Calculations on an O vacancy with added H and OH near the interface of Si4O5N2 on Si(001) (at a depth of 0.3 Å in amorphous Si4O5N2 from interface 1) with HSE (remark: one site in one model; a lower structure may be missing; its depth differs with its charge; not checked against measurements) yield a passivation reaction energy (negative if exothermic) exchanging atoms with H2 molecules and O2 molecules (Fermi level at mid-gap of Si) of -4.06 eV and a passivation reaction energy (negative if exothermic) from H2O (Fermi level at mid-gap of Si) of -1.45 eV.